Computed values

With WC, we obtain for scheelite-type YVO4 in I41/a (remark: doubtful: it includes the strain energy of another functional's geometry) a formation energy from the elements of -3.04 eV atom⁻¹.

With r2SCAN+D3(BJ), we obtain for Zr<sub>2</sub>VS<sub>4</sub>Se<sub>2</sub> in #156 (P = 2 GPa) a (V − V<sub>0</sub>)/V<sub>0</sub> of -5.215 %.

Calculations on ZrTiCrC in #187 with MS0 (remark: doubtful: it includes the strain energy of another functional's geometry) yield a formation energy from the elements of 0.00 eV atom⁻¹.

Calculations on SF6 in Im-3m (at 6 GPa) with r2SCAN meta-GGA yield a m<sub>e</sub>* of 0.83 m_e.